Calculated properties

Task: estimate the r2SCAN+rVV10 result for HfW2(100) (Fd-3m) on top of Si(100) (Fd-3m).
Answer: shortest interfacial contact distance 2.48 Å and interface dipole (ID) -0.277 eV

Task: estimate the r2SCAN+rVV10 with HSE06 band edges result for Fm-3m Au(111) on Fm-3m Tl2PtCl6(111) (remark: this method failed a lab check: a barrier's change between two metals on one substrate).
Answer: electron Schottky barrier 0.389 eV and hole Schottky barrier 2.17 eV

Task: estimate the a dielectric-dependent hybrid with spin–orbit coupling result for the junction between NaSbO3 and AgSbO3, pseudomorphic on SrTiO3(001).
Answer: barrier height for holes going from NaSbO3 to AgSbO3 -1.40 eV, calculated band gap Eg of NaSbO3 3.31 eV and calculated band gap Eg of AgSbO3 0.999 eV

Q: What does r2SCAN+rVV10 give for F-43m CdSe(110) on Imma SiB3(010)?
A: The shortest interfacial contact distance is 2.06 Å.

Task: estimate the r2SCAN+rVV10 with HSE06 band edges result for KMgF3(100) (Pm-3m) on NdOBr(001) (P4/nmm) (remark: 4f levels left out).
Answer: barrier height for holes going from KMgF3 to NdOBr -0.911 eV and barrier height for electrons going from NdOBr to KMgF3 3.39 eV

Task: estimate the r2SCAN+rVV10 result for BN(0001) (P63/mmc) on top of Sb2S3(100) (Pnma).
Answer: work of separation 0.247 J/m2, shortest interfacial contact distance 3.15 Å and interface dipole (ID) -0.105 eV

Q: What does r2SCAN+rVV10 give for P63/mmc Ti(0001) on F-43m BeS(110)?
A: The shortest interfacial contact distance is 2.38 Å and the interface dipole (ID) is 0.593 eV.

Task: estimate the r2SCAN+rVV10 result for Fm-3m ScSb(100) on Fm-3m MgO(100) (remark: this method failed a lab check: work of separation).
Answer: work of separation 0.738 J/m2

Task: estimate the r2SCAN+rVV10 result for Cmcm NiB(010) on C2/m Al2O3(100).
Answer: shortest interfacial contact distance 2.29 Å and interface dipole (ID) 1.26 eV

Q: What does r2SCAN+rVV10 with HSE06 band edges give for Al2O3(0001) (R-3c) covered by Hf(0001) (P63/mmc) (remark: this method failed a lab check: a barrier's change between two metals on one substrate)?
A: The electron Schottky barrier is 3.77 eV and the hole Schottky barrier is 4.43 eV.

Task: estimate the r2SCAN+rVV10 with HSE06 band edges result for the AlF3(01−12)/Al(001) interface.
Answer: electron Schottky barrier 2.22 eV

Task: estimate the r2SCAN+rVV10 result for W2C(101) (Pbcn) on top of ScPdSb(110) (F-43m).
Answer: shortest interfacial contact distance 2.23 Å and interface dipole (ID) 0.409 eV

Q: What does r2SCAN+rVV10 give for MgS(100) (Fm-3m) on top of C(100) (Fd-3m)?
A: The shortest interfacial contact distance is 1.97 Å and the interface dipole (ID) is -3.21 eV.

Q: What does r²SCAN give for Rh on ZnTe(001)?
A: The interface energy is 0.927 J/m2.

Q: What does r2SCAN+rVV10 give for K2SiF6(111) (Fm-3m) on top of BiNbO4(010) (Pnna)?
A: The work of separation is 0.341 J/m2, the shortest interfacial contact distance is 2.70 Å and the interface dipole (ID) is 0.304 eV.

Q: What does r2SCAN+rVV10 give for Ag(111) (Fm-3m) on top of InF3(0001) (R-3c) (remark: this method failed a lab check: work of separation)?
A: The work of separation is 0.593 J/m2.

Q: What does r2SCAN+rVV10 give for Ti(10-11) (P63/mmc) on top of Be2C(111) (Fm-3m) (remark: this method failed a lab check: work of separation)?
A: The work of separation is 2.89 J/m2.

Task: estimate the dielectric-dependent PBE0 result for the GaN–amorphous AlO1.09N0.27 interface (remark: a learned potential made the glass).
Answer: calculated gate dielectric bandgap 5.92 eV

Q: What does r2SCAN+rVV10 give for the TiTe5 homobilayer (remark: this method failed a lab check: work of separation)?
A: The work of separation is 0.269 J/m2.

Q: What does r2SCAN+rVV10 with HSE06 band edges give for Ni(001) on Hf-ended SrHfO3(101) (orthorhombic perovskite structure)?
A: The electron Schottky barrier is 2.29 eV.

Q: What does r2SCAN+rVV10 with HSE06 band edges give for SrTiO3(110) (Pm-3m) on MgGeP2(110) (I-42d)?
A: The barrier height for holes going from SrTiO3 to MgGeP2 is -2.96 eV and the barrier height for electrons going from MgGeP2 to SrTiO3 is -1.71 eV.

Task: estimate the r²SCAN result for Zr3BeB5 in P-62m.
Answer: bulk modulus B 220 GPa

Task: estimate the r2SCAN+rVV10 with HSE06 band edges result for F-43m ZnSe(110) on Pm-3m SrTiO3(110).
Answer: barrier height for holes going from ZnSe to SrTiO3 2.57 eV and barrier height for electrons going from SrTiO3 to ZnSe 1.58 eV

Q: What does r2SCAN+rVV10 give for the VC(001)/W(110) interface?
A: The work of separation is 4.37 J/m2, the work of adhesion (capped at twice the metal surface energy) is 4.37 J/m2, the equilibrium contact angle is 83.2 deg and the vertical distance across the interface is 1.47 Å.